Task: estimate the DD-r2SCAN result for a defect pair of the O vacancy and Mg substituting for Hf in HZO (Pc) (chemically ordered alloy, most stable configuration at every charge state) (remark: not checked against measurements).
Answer: Ω$_{rel}$ at q = 0 0.3 Å3, strain derivative of the formation energy in charge state 0 under tensile biaxial strain in the (001) plane 63 meV/% and strain derivative of the defect formation energy under uniaxial tension along [100], charge state 0 37 meV/%